Calculations on the asymmetric 71° grain boundary (0 0 1)/(-2 0 1) in δ-Ni2Si with LAK + Landauer transport (remark: the same calculation in r2SCAN missed its lab check on pure metals' clean boundaries) yield an AR of 1.71 fΩ m², a mean reflection coefficient for electrons arriving from the (0 0 1) grain of 48.7 %, a mean reflection coefficient for electrons arriving from the ($\bar{2}$ 0 1) grain of 54.3 % and an area-normalized Landauer conductance of 0.3010 ×10¹⁵ S/m². With r2SCAN+rVV10, we obtain for MoCl5 adsorbed on a full inhibitor layer of 1,2-ethanedithiol (bound by ethanedithiol + NH2* → C2H5S2* + NH3; 3.4 per nm²), less one molecule per cell, on amorphous Si$_{3}$N$_{4}$ surface with 4.3 NH$_{2}$ nm⁻² and 4.3 NH nm⁻² (in-plane cell area 1.16 nm²) (remark: one patch of a glass that a learned potential made; the reference layer relaxed to a lower form; the slab has a lower form) a minimum Mo(molecule)–S(inhibitor) distance of 2.63 angstrom, a precursor Mo height relative to the top of the undisturbed layer (highest heavy atom) of 0.7 angstrom and a net Bader charge on the adsorbed molecule of -0.32 e. With HSE06, we obtain for P on the Si site in hafnon (HfSiO$_{4}$) (charge -2, spin 1/2, about C1 symmetry, nucleus: O with 1 P at 1.80 Å and 2 Hf at 2.03 to 2.08 Å, 1.8 Å from the atom with the most spin) (remark: this charge is never the stable one) a smallest-magnitude principal value of the ¹⁷O hyperfine tensor of -100 MHz, an intermediate-magnitude principal value of the ¹⁷O hyperfine tensor of -101 MHz, a ¹⁷O A-tensor eigenvalue of largest magnitude of -158 MHz and a core-polarization contribution to the ¹⁷O isotropic hyperfine coupling constant of 13.9 MHz. Calculations on the gas-phase reaction Pd(hfac)2 + H2O → Pd(OH)(hfac) + Hhfac (hfac: hexafluoroacetylacetonato) with PBE0-D3(BJ) (remark: not checked against measurements) yield a ΔrH(298 K) of 182.0 kJ/mol and a ΔrS(298 K, 1 bar) of 78 J/(mol K). Calculations on the Σ83 (992)[1-10] symmetric tilt grain boundary in bcc Ta with r²SCAN (remark: may depend on the cell's size) yield a distance from the center of the largest interstitial hole to the nearest nucleus of 2.07 angstrom. With PBEsol ΔSCF on r2SCAN+rVV10 geometries, we obtain for a C atom (in CF; bonded to F, and to 2 Ru of the surface) of reacted CF2 (split into CF (on Ru) and F (on Al)) on pristine RuAl(110) (adsorbed at an areal density of 1.00/nm²) (remark: its lab check passed, but had no case like this; other products may be lower) a C 1s BE (vs. E$_{F}$, one-point calibration to experiment) of 285.66 eV. With r²SCAN, we obtain for interstitial B at the Σ3 (111)[1-10] symmetric tilt grain boundary in fluorite NiSi2 (most stable interstitial site, one solute atom per 0.88 nm²) (remark: not checked against measurements) an interstitial segregation energy with respect to bulk NiSi$_{2}$ (negative if segregation is exothermic) of -3.49 eV. Calculations on LaFe$_{4}$P$_{12}$ (Im$\bar{3}$, cubic) (crystal structure from r2SCAN) with r2SCAN with spin–orbit coupling yield a ρ₀λ figure of merit in the constant-mean-free-path approximation of 36.2 ×10⁻¹⁶ Ω m². With LDA on rescaled PBEsol geometries, we obtain for the close-packed step with a triangular microfacet (type B) between (111) terraces of Cu (Fm$\bar{3}$m, cubic) (obtained from the unreconstructed stepped (553) surface with single-layer steps and 9.5 Å terraces) (remark: such dipoles came out smaller than the few measured ones) a step dipole per period along the edge (positive values lower the work function) of 0.136 D. With ωB97M-V//ωB97X-D3(BJ), we obtain for gaseous Ir(thd) (name: (2,2,6,6-tetramethyl-3,5-heptanedionato)iridium) (remark: not checked against measurements; a ground state's spin is unsure) an adiabatic electron affinity of 0.62 eV. With r²SCAN, we obtain for an H on metal at interstitial H (charge -1) in amorphous In-Zn-O with In:Zn = 1:5 (remark: such values missed their lab check, which had only other elements; a learned potential made the glass; most sites probably have a lower form) a ²H nuclear quadrupole coupling constant C_Q (mean absolute value, 8 sites) of 0.058 MHz, a ²H quadrupole coupling e²qQ/h (C_Q), smallest magnitude among 8 sites of 0.047 MHz, a maximum magnitude of the ²H quadrupolar coupling constant C_Q over 8 sites of 0.077 MHz and a standard deviation (1σ) of the magnitude of the ²H quadrupolar coupling constant C_Q over 8 sites of 0.011 MHz. Calculations on the reaction Nb(CH3)3Cl2(g) + 6 SiH3Cl(g) → NbSi2(s) + 3 SiH2Cl2(g) + SiCl2(g) + 9/2 H2(g) + 3 CH4(g) with ωB97M-V with measured sublimation enthalpies and rev-vdW-DF2's formation energy of the solid (remark: this method missed its lab check) yield a reaction enthalpy at 298 K of -4.30 eV.